crystal; system; functional; remark; log10 of the prefactor of the reaction from the adsorbed state in s⁻¹ at 250 °C; log10 of the rate constant from the adsorbed state in s⁻¹ at 250 °C
amorphous SiO2 surface with an OH density of 4.1 nm⁻²; reaction O-H* + ZrCp(NMe2)3 → O-Zr(NMe2)3* + CpH (ZrCp(NMe2)3 = (cyclopentadienyl)tris(dimethylamido)zirconium), 1.45 nm² surface unit cell, gas-phase pressure of 10 Pa; transition-state theory on r2SCAN+rVV10; "this method missed its lab check on sticking probabilities; a lower path may exist; one patch of a glass that a learned potential made; the saddle may be that of another motion; the slab has a lower form; with estimated vibrations"; 10.5; -2.8